First-principles data

We ran r2SCAN+rVV10//rev-vdW-DF2 on cyclo[CCCHCHCCCHCH]* → CHCHCCCHCHCC* on the Al/Ir-terminated (110) surface of IrAl (remark: the same calculation in rev-vdW-DF2 missed its lab check) and found that its activation energy from the adsorbed reactant is 2.10 eV.
When a Ga atom (bonded to 4 O; 2.46 Å from the defect) at interstitial H (charge -1; as a hydroxyl; nearest metals Ga at 2.5 Å, In at 2.7 Å, In at 3.0 Å, In at 3.0 Å and In at 3.3 Å) in amorphous In-Ga-Zn-O (In:Ga:Zn = 3:1:1) is calculated with HSE06 on r2SCAN geometries (remark: such values missed their lab check; a learned potential made the glass; it may ionize in a larger cell; metals trap two of the electrons, and in HSE06 such forms are almost never as stable as charge +1; includes a lasting rearrangement of the glass), the C_Q (e²qQ/h) of ⁷¹Ga is 10.3 MHz.
When Si transport along the Σ9 (221) symmetric [1-10]-tilt grain boundary in face-centered cubic Al is calculated with RPBE (remark: the same calculation in r2SCAN missed its lab check), the Ea along [1-10], with any defect formation energy included is 0.62 eV, the Ea along [11-4], with any defect formation energy included is 0.93 eV, the activation energy difference relative to bulk diffusion, along the easiest direction is -0.50 eV and the difference between grain-boundary and bulk activation energies plus segregation energy (lowest-barrier direction) is -0.69 eV.
When polar orthorhombic ZrO2 (space group 29) with cation-site Ba at 3.12% and compensating O vacancies on 1.56% of the O sublattice ((111) epitaxial film, biaxial strain of +3%, alloy modelled by one Zr31BaO63 SQS, spatially uniform switching by oxygen transit through the metal planes, via Pbcm) is calculated with HSE06 on r2SCAN+rVV10 geometries, the calculated energy band gap (at the transition state) is 4.91 eV.
When an ordered monolayer of the phosphonic acid C4H11O3P (R-PO(OH)2 → RPO3* + H2, R = butyl) on clean tungsten (110) surface (2-molecule cell, 4.04 molecules/nm²) is calculated with rev-vdW-DF2, the number of gauche defects in the tails is 0 per cell, the average number of bonds anchoring the adsorbate to the surface is 3 per molecule and the mean molecule–substrate oxygen–tungsten bond distance is 2.06 Å.
When the gas-phase electron-impact dissociative ionization Pb(OH) + e⁻ → OH⁺ + Pb + 2e⁻ is calculated with r2SCAN-D4//ωB97X-D3(BJ) (remark: not checked against measurements; an atom's spin-orbit lowering may be too small), the reaction threshold energy from thermochemistry at 0 K is 15.83 eV.
We ran optB88-vdW//r2SCAN+rVV10 on tricarbonyl(trimethylenemethane)ruthenium adsorbed on a full inhibitor layer of methanesulfonic acid (bound by MeSO3H → CH3SO3* + ½ H2; 5.4 per nm²), less one molecule per cell, on bare Cu(111) (1.48 nm² cell) (remark: not checked against measurements; the reference layer relaxed to a lower form) and found that its non-dissociative adsorption energy (negative if bound) is -0.75 eV.
When the reaction Ni(acac)* → Ni(CH3C(O)CHC(CH2)O)* + H* on Ni/Si-terminated NiSi(010) (axes b < a < c) (acac: acetylacetonate) is calculated with r2SCAN+rVV10//rev-vdW-DF2 (remark: this method puts whole depositions too far uphill), the reaction energy for separately adsorbed reactants and products is -0.68 eV.
When gaseous Zr(O)H (name: hydridooxozirconium) is calculated with ωB97M-V without VV10//ωB97X-D3(BJ) (remark: not checked against measurements), the isotropic static electronic polarizability is 14.7 Å³.
We ran LDA on rutile-structured TiO2 with 2 lanthanum substituted for titanium and 2 interstitially incorporated hydrogen per 8 formula units (lowest-energy config. found, stress = 0, SG P-1, ideal rutile axes a ≤ b) (remark: not checked against measurements; the rutile cell is probably only metastable; the rutile cell is partly reconstructed; functionals disagree on whether it's polar; undoped rutile TiO2 comes out much too soft; includes local shifts around the defects) and found that its ionic polarisation using formal charges is 0.0 μC/cm2.
We ran r2SCAN on an In atom (bonded to 5 O; 3.67 Å from the defect) at an O vacancy (charge +2; the missing O was bonded to 1 In and 3 Zn; nearest metals Zn at 2.0 Å, Zn at 2.3 Å, In at 2.6 Å, Zn at 2.7 Å and Zn at 3.3 Å) in a-In-Zn-O (cation ratio In:Zn = 1:3) (remark: not checked against measurements; a learned potential made the glass; without the cell's charged background, about 0.2 eV higher per unit of positive charge; with the core hole its sign may differ) and found that its In 1s binding energy shift in the initial-state approximation, relative to the In mean in the pristine film is 0.15 eV and its initial-state In 1s core-level shift (CLS) from the same atom's binding energy in the pristine structure is 0.09 eV.
We ran ωB97X-D3(BJ) on gaseous CrCl2 (name: chromium dichloride) and found that its Hirshfeld charge of the chromium atom is 0.59 e, its Hirshfeld net atomic charge on each chlorine is -0.29 e, its unpaired spin population on chromium from Hirshfeld analysis is 3.89 and its spin population (Hirshfeld) of each chlorine atom is 0.06.
When SiHCH3* → CH3* + SiH* on Ru(0001) is calculated with r2SCAN+rVV10//rev-vdW-DF2 (remark: the same calculation in rev-vdW-DF2 missed its lab check; a bond is so stretched that an adsorbate may be little more than its pieces; the barrier may be far too high, as the path may not begin at the reactant's lowest pose), the activation energy from the adsorbed reactant is 1.15 eV.
When CpAl(CH3CH(CH2)CH3)(ads) → Al(CH3CH(CH2)CH3)(ads) + Cp(ads) on the Al/Rh-terminated (110) surface of RhAl is calculated with rev-vdW-DF2 (remark: this method missed its lab check), the activation energy from the adsorbed reactant is 0.26 eV.
When the recoil ejection of N from the surface of rearranged form of bare β-Si3N4(0001) (kick 25° from the outward normal at a random open azimuth to the N atom, which has 2 N-Si bonds to the surface and is outermost, 1.50 nm² cell at 0 K) is calculated with r2SCAN molecular dynamics (remark: not checked against measurements), the threshold energy for recoil ejection is 9.72 eV and the recoil threshold energy normalised by the frozen-atom removal energy is 1.30.
We ran r2SCAN on r2SCAN+rVV10 geometries on a free-standing (101) film of 8 cation layers cut from polar orthorhombic (Pca21) HfO2 (polar axis c, at +1.5% biaxial strain, bare) (remark: not checked against measurements; it may have no barrier to the lower form; only metastable) and found that its E_vac(P+ face) − E_vac(P− face) is -2.13 eV.
We ran HSE06 on Ni at an interstitial site next to a substitutional Al impurity in Si (charge 0, spin 1/2, about Cs symmetry, nucleus: Si with 4 Si at 2.34 to 2.36 Å, 4.51 Å from the atom with the most spin, mean of 2 alike) (remark: the isotropic part lacks core polarization) and found that its weakest principal silicon-29 hyperfine coupling is -13.2 MHz, its intermediate-magnitude principal value of the ²⁹Si hyperfine tensor is -13.6 MHz and its largest-magnitude principal component of A(²⁹Si) is -22.5 MHz.
When a Zn atom (neighbours O at 1.89, 1.98 and 2.20 Å; H at 1.58 Å; nearest metal Zn at 2.56 Å; 1.58 Å from the defect) at an O vacancy holding two H (charge 0; as two H on metals; the missing O was bonded to 1 In and 3 Zn; nearest metals Zn at 2.0 Å, Zn at 2.1 Å, In at 2.4 Å, Zn at 2.6 Å and Zn at 2.6 Å) in a-In-Zn-O (cation ratio In:Zn = 1:5) is calculated with LAK ΔSCF on r2SCAN geometries (remark: not checked against measurements; a learned potential made the glass), the EB(Zn 2p) − ⟨EB(Zn 2p, defect-free film)⟩ is 0.28 eV.
When an O atom (bonded to 1 In and 3 Zn; 3.48 Å from the defect) at interstitial H (charge +1; as a hydroxyl; nearest metals Zn at 2.4 Å, In at 2.6 Å, In at 2.7 Å, Zn at 2.9 Å and Zn at 3.0 Å) in amorphous phase of InGaZnO4 (3 K/ps quench) is calculated with r2SCAN (remark: not checked against measurements; a learned potential made the glass; without the cell's charged background, about 0.2 eV higher per unit of positive charge; with the core hole its sign may differ), the O 1s binding energy shift in the initial-state approximation, relative to the O mean in the pristine film is -0.32 eV and the initial-state O 1s core-level shift (CLS) from the same atom's binding energy in the pristine structure is 0.06 eV.
When the elementary step SiH2I* + * → SiH2* + I* on tetragonal MoSi2(112) with Si termination is calculated with optB88-vdW//rev-vdW-DF2 (remark: not checked against measurements), the reaction energy for separately adsorbed reactants and products is -0.42 eV.
When the transition state of the gas-phase protolysis WCl5 + CH3CH(CH3)OH → W(CH3CH(CH3)O)Cl4 + HCl (doublet path) is calculated with ωB97X-D3(BJ), the breaking W–Cl bond length is 2.61 Å, the order of the breaking tungsten-chlorine bond from Mayer analysis is 0.49, the breaking H–O bond length is 1.34 Å, the order of the breaking hydrogen-oxygen bond from Mayer analysis is 0.27, the r(W–O) for the bond being formed is 1.94 Å and the Mayer bond order of the forming W-O bond is 0.86.
We ran transition-state theory on optB88-vdW//r2SCAN+rVV10 on the reaction Ru(dmpd)* + H2 → RuH(dmpd)* + H* (with that H on an atom that held the fragment) on amorphous SiO2 with 4.1 OH per nm², carrying the product of O-H* + Ru(dmpd)2 → O-Ru(dmpd)* + Hdmpd (1.45 nm² surface unit cell, gas-phase pressure of 10 Pa) (remark: not checked against measurements; one patch of a glass that a learned potential made; the precursor's own reaction is doubtful; the slab has a lower form) and found that its decadic logarithm of the rate coefficient in s⁻¹ for reaction out of the adsorbed state at 250 °C is 4.3.
When the gas-phase reaction Hf(CH3O)(MeCp)2(CH3) + cyclo[OSiH2OSiH2] → Hf(OSiH2OSiH2CH3)(CH3O)(MeCp)2 (second reactant: a molecular model of a siloxane ring of two Si; surface modeled: silica) is calculated with ωB97M-V//ωB97X-D3(BJ), the Eckart tunneling correction factor for the highest transition state at 100 °C is 1, the Eckart tunneling correction factor for the highest transition state at 200 °C is 1, the Eckart tunneling correction factor for the highest transition state at 300 °C is 1 and the Eckart tunneling correction factor for the highest transition state at 400 °C is 1.
When O at an interstitial site in cubic AlCo in #221 (p(O2) = 1 bar, compound formation neglected) is calculated with r2SCAN (remark: not checked against measurements; run without spin, though r2SCAN would give the crystal moments), the log₁₀ solubility of O (O/host atomic ratio) at 100 °C is -6.3, the log₁₀ solubility of O (O/host atomic ratio) at 400 °C is -5.3 and the log₁₀ solubility of O (O/host atomic ratio) at 800 °C is -4.8.